First-principles data

[PET-OMat-S (machine-learned potential)] Ga4NP3 (space group P3m1), (11-20) surface plane, 5.5-Å-thick slab: E_surf = 0.56 J m-2
[DFT-LDA] Rh5Ti (space group Cmmm), (100) surface plane, 3.8-Å-thick slab (remark: doubtful: it includes the strain energy of another functional's geometry): E_surf = 3.11 J m-2
[r2SCAN meta-GGA] GaCuAu2Sc4 (space group R-3m), (11-20) surface plane, 9.4-Å-thick slab: E_surf = 1.23 J m-2
[GGA-PBEsol] Pd4Pt4Fe (space group I4/mmm), (110) surface plane, 5.8-Å-thick slab: E_surf = 1.96 J m-2